Computed values

With DFT-HSE06, we obtain for platinum replacing indium (PtIn) in InAl3P4 (P-43m) (an ordered alloy) a zero phonon line (hole capture at charge -1) of 1.35 eV, a relaxation energy (hole capture at charge -1) of 0.23 eV, a mean phonon energy (hole capture at charge -1) of 35 meV, a lower bound on the Huang Rhys factor (hole capture at charge -1) of 6.6, a classical barrier to nonradiative capture (hole capture at charge -1) of 1.36 eV and an emission peak if radiative (hole capture at charge -1) of 1.12 eV.
Calculations on the platinum interstitial (Pt_i) in ScAl7N8 (Cm) (an ordered alloy) with DFT-HSE06 (remark: a lower state may be missing; not converged with the cell's size; this method missed its lab check on levels) yield a zero phonon line (electron capture at charge +1) of 3.97 eV, a relaxation energy (electron capture at charge +1) of 0.92 eV, a mean phonon energy (electron capture at charge +1) of 69 meV, a classical barrier to nonradiative capture (electron capture at charge +1) of 2.53 eV, an emission peak if radiative (electron capture at charge +1) of 3.05 eV and an emission width at 300 K (electron capture at charge +1) of 0.63 eV.
With DFT-HSE06, we obtain for palladium replacing zinc (PdZn) in Zn4SeS3 (P-43m) (an ordered alloy) a zero phonon line (electron capture at charge 0) of 1.58 eV, a relaxation energy (electron capture at charge 0) of 0.29 eV, a mean phonon energy (electron capture at charge 0) of 33 meV, a lower bound on the Huang Rhys factor (electron capture at charge 0) of 8.9, a classical barrier to nonradiative capture (electron capture at charge 0) of 1.41 eV and an emission peak if radiative (electron capture at charge 0) of 1.28 eV.
With DFT-HSE06, we obtain for iron replacing aluminum (FeAl) in Ga3AlP4 (P-43m) (an ordered alloy) (remark: this method missed its lab check on levels) a zero phonon line (electron capture at charge 0) of 1.50 eV, a relaxation energy (electron capture at charge 0) of 0.11 eV, an emission peak if radiative (electron capture at charge 0) of 1.38 eV and an emission width at 300 K (electron capture at charge 0) of 0.18 eV.
With DD-RSH-CAM, we obtain for the nickel interstitial (Ni_i) in MgAl2O4 spinel (Fd-3m) (remark: a lower state may be missing; this method missed its lab check on levels) a zero phonon line (hole capture at charge +1) of 6.45 eV, a relaxation energy (hole capture at charge +1) of 1.96 eV, a mean phonon energy (hole capture at charge +1) of 68 meV, a lower bound on the Huang Rhys factor (hole capture at charge +1) of 29.1, a classical barrier to nonradiative capture (hole capture at charge +1) of 2.56 eV and an emission peak if radiative (hole capture at charge +1) of 4.48 eV.
With r²SCAN+rVV10 with HSE06 band edges, we obtain for boron replacing tellurium (BTe) in Bi3SbTe6 (R-3m) (an ordered alloy, on the 3a site with 6 Bi neighbours at a mean 3.26 Å) (remark: an unsure finite-size correction; this method missed its lab check on levels) a zero phonon line (electron capture at charge +5) of 0.36 eV.
Calculations on interstitial Mo in MgZn7Se8 (F-43m) (an ordered alloy) with r²SCAN with HSE06 band edges (remark: a lower state may be missing) yield a zero phonon line (hole capture at charge +1) of 1.38 eV, a relaxation energy (hole capture at charge +1) of 0.29 eV, a mean phonon energy (hole capture at charge +1) of 24 meV, a lower bound on the Huang Rhys factor (hole capture at charge +1) of 11.7, a classical barrier to nonradiative capture (hole capture at charge +1) of 1.05 eV and an emission width at 300 K (hole capture at charge +1) of 0.30 eV.
With r²SCAN+rVV10 with HSE06 band edges, we obtain for the platinum interstitial (Pt_i) in cristobalite-like GeSe2 (I-42d) (remark: a lower state may be missing) a zero phonon line (hole capture at charge -2) of 1.67 eV, a relaxation energy (hole capture at charge -2) of 0.45 eV, a mean phonon energy (hole capture at charge -2) of 17 meV, a lower bound on the Huang Rhys factor (hole capture at charge -2) of 26.3, a classical barrier to nonradiative capture (hole capture at charge -2) of 0.83 eV and an emission width at 300 K (hole capture at charge -2) of 0.37 eV.
Calculations on vanadium (V, which isn't a vacancy) on Ta's site in ferroelectric LiTaO3 (R3c) with DFT-HSE06 (remark: a less sure level; this method missed its lab check on levels) yield a zero phonon line (hole capture at charge -1) of 2.93 eV, a relaxation energy (hole capture at charge -1) of 1.26 eV, a mean phonon energy (hole capture at charge -1) of 75 meV, a lower bound on the Huang Rhys factor (hole capture at charge -1) of 16.7, a classical barrier to nonradiative capture (hole capture at charge -1) of 0.55 eV and an emission peak if radiative (hole capture at charge -1) of 1.67 eV.
Calculations on palladium replacing hafnium (PdHf) in HfZrO4 (P2_1) (an ordered alloy) with DFT-HSE06 yield a zero phonon line (electron capture at charge -1) of 2.99 eV, a relaxation energy (electron capture at charge -1) of 1.18 eV, a mean phonon energy (electron capture at charge -1) of 60 meV, a lower bound on the Huang Rhys factor (electron capture at charge -1) of 19.7, a classical barrier to nonradiative capture (electron capture at charge -1) of 0.69 eV and an emission peak if radiative (electron capture at charge -1) of 1.81 eV.
With DD-RSH-CAM, we obtain for Er on Mo's site in 2H-MoSe2 (P63/mmc) (remark: the carriers may be the host's own; this method missed its lab check on levels) a zero phonon line (electron capture at charge 0) of 1.09 eV, a relaxation energy (electron capture at charge 0) of 0.03 eV, an emission peak if radiative (electron capture at charge 0) of 1.06 eV and an emission width at 300 K (electron capture at charge 0) of 0.09 eV.
With DD-RSH-CAM, we obtain for Sn on Sb's site in Al4Sb3As (P-43m) (an ordered alloy) (remark: not converged with the cell's size; this method missed its lab check on levels) a zero phonon line (electron capture at charge 0) of 1.05 eV, a relaxation energy (electron capture at charge 0) of 0.17 eV, a mean phonon energy (electron capture at charge 0) of 33 meV, a lower bound on the Huang Rhys factor (electron capture at charge 0) of 5.2, a classical barrier to nonradiative capture (electron capture at charge 0) of 1.17 eV and an emission peak if radiative (electron capture at charge 0) of 0.88 eV.
With r²SCAN with HSE06 band edges, we obtain for palladium replacing aluminum (PdAl) in Al8SbAs7 (F-43m) (an ordered alloy, on the 16e site with 3 As + 1 Sb neighbours at a mean 2.49 Å) (remark: a lower state may be missing) a zero phonon line (hole capture at charge -1) of 1.04 eV, a relaxation energy (hole capture at charge -1) of 0.17 eV, a mean phonon energy (hole capture at charge -1) of 27 meV, a lower bound on the Huang Rhys factor (hole capture at charge -1) of 6.2, a classical barrier to nonradiative capture (hole capture at charge -1) of 1.13 eV and an emission width at 300 K (hole capture at charge -1) of 0.23 eV.
With r²SCAN+rVV10 with HSE06 band edges, we obtain for the ruthenium interstitial (Ru_i) in CdTe (remark: a lower state may be missing) a zero phonon line (hole capture at charge 0) of 1.11 eV, a relaxation energy (hole capture at charge 0) of 0.33 eV and an emission width at 300 K (hole capture at charge 0) of 0.31 eV.
With DD-RSH-CAM, we obtain for interstitial Pd in YAG (Y3Al5O12) (Ia-3d) (remark: a lower state may be missing; this method missed its lab check on levels) a zero phonon line (electron capture at charge +2) of 4.53 eV, a relaxation energy (electron capture at charge +2) of 2.28 eV, an emission peak if radiative (electron capture at charge +2) of 2.25 eV and an emission width at 300 K (electron capture at charge +2) of 0.96 eV.
Calculations on platinum replacing aluminum (PtAl) in InAl3As4 (P-43m) (an ordered alloy) with DFT-HSE06 yield a zero phonon line (electron capture at charge 0) of 1.19 eV, a relaxation energy (electron capture at charge 0) of 0.17 eV, a mean phonon energy (electron capture at charge 0) of 25 meV, a lower bound on the Huang Rhys factor (electron capture at charge 0) of 6.9, a classical barrier to nonradiative capture (electron capture at charge 0) of 1.48 eV and an emission peak if radiative (electron capture at charge 0) of 1.01 eV.
Calculations on Pt on Mg's site in MgZnSe2 (P-4m2) (an ordered alloy) with DFT-HSE06 yield a zero phonon line (hole capture at charge -1) of 1.91 eV, a relaxation energy (hole capture at charge -1) of 0.84 eV, a mean phonon energy (hole capture at charge -1) of 16 meV, a lower bound on the Huang Rhys factor (hole capture at charge -1) of 52.7, a classical barrier to nonradiative capture (hole capture at charge -1) of 0.34 eV and an emission peak if radiative (hole capture at charge -1) of 1.07 eV.
Calculations on the manganese interstitial (Mn_i) in tetragonal BaTiO3 (P4mm) with DD-RSH-CAM (remark: the perfect host is probably unstable at 0 K; a lower state may be missing; this method missed its lab check on levels) yield a zero phonon line (hole capture at charge +2) of 3.13 eV, a relaxation energy (hole capture at charge +2) of 1.48 eV, a mean phonon energy (hole capture at charge +2) of 68 meV, a lower bound on the Huang Rhys factor (hole capture at charge +2) of 21.6, a classical barrier to nonradiative capture (hole capture at charge +2) of 0.46 eV and an emission peak if radiative (hole capture at charge +2) of 1.65 eV.
With DFT-HSE06, we obtain for the carbon interstitial (C_i) in GaAl3P4 (P-43m) (an ordered alloy) (remark: a lower state may be missing; this method missed its lab check on levels) a zero phonon line (electron capture at charge +1) of 1.50 eV, a relaxation energy (electron capture at charge +1) of 0.38 eV, a mean phonon energy (electron capture at charge +1) of 61 meV, a lower bound on the Huang Rhys factor (electron capture at charge +1) of 6.3, a classical barrier to nonradiative capture (electron capture at charge +1) of 0.82 eV and an emission peak if radiative (electron capture at charge +1) of 1.12 eV.
Calculations on gold replacing zirconium (AuZr) in Pb2ZrTiO6 (R3m) with r²SCAN with HSE06 band edges yield a zero phonon line (electron capture at charge +1) of 2.49 eV, a relaxation energy (electron capture at charge +1) of 1.20 eV, a mean phonon energy (electron capture at charge +1) of 63 meV, a classical barrier to nonradiative capture (electron capture at charge +1) of 0.35 eV and an emission width at 300 K (electron capture at charge +1) of 0.71 eV.
With r²SCAN with HSE06 band edges + a polaron self-interaction correction, we obtain for Sr on In's site in InAl7N8 (Cm) (an ordered alloy) (remark: this method missed its lab check on levels) a zero phonon line (electron capture at charge 0) of 2.72 eV, a relaxation energy (electron capture at charge 0) of 0.72 eV, a mean phonon energy (electron capture at charge 0) of 69 meV, a lower bound on the Huang Rhys factor (electron capture at charge 0) of 10.4, a classical barrier to nonradiative capture (electron capture at charge 0) of 1.39 eV and an emission width at 300 K (electron capture at charge 0) of 0.56 eV.
With r²SCAN+rVV10 with HSE06 band edges, we obtain for gold replacing germanium (AuGe) in Ge4SeS3 (P-1) (an ordered alloy, on the 2i site with 2 S + 1 Se neighbours at a mean 2.48 Å) (remark: may be too deep; this method missed its lab check on levels) a zero phonon line (hole capture at charge -3) of 1.05 eV, a relaxation energy (hole capture at charge -3) of 0.27 eV, a mean phonon energy (hole capture at charge -3) of 17 meV, a lower bound on the Huang Rhys factor (hole capture at charge -3) of 15.5, a classical barrier to nonradiative capture (hole capture at charge -3) of 0.57 eV and an emission width at 300 K (hole capture at charge -3) of 0.28 eV.
With DD-RSH-CAM, we obtain for the nickel interstitial (Ni_i) in gamma-InSe (remark: a lower state may be missing; this method missed its lab check on levels) a zero phonon line (hole capture at charge +1) of 1.16 eV and a relaxation energy (hole capture at charge +1) of 1.72 eV.
With r²SCAN with HSE06 band edges + a polaron self-interaction correction, we obtain for the palladium interstitial (Pd_i) in cubic SrTiO3 (remark: a lower state may be missing) a zero phonon line (hole capture at charge +1) of 2.49 eV, a relaxation energy (hole capture at charge +1) of 1.02 eV, a mean phonon energy (hole capture at charge +1) of 61 meV, a lower bound on the Huang Rhys factor (hole capture at charge +1) of 16.6, a classical barrier to nonradiative capture (hole capture at charge +1) of 0.53 eV and an emission width at 300 K (hole capture at charge +1) of 0.65 eV.